* Pt1 S4 Sn1 (#10), 2D form, 2 layers: LDA CBM effective mass 0.70 m₀
* Ge2 S5 Sb1 Sc1 (#156), 2D form, 1 layer: LDA (remark: doubtful) CBM effective mass 3.18 m₀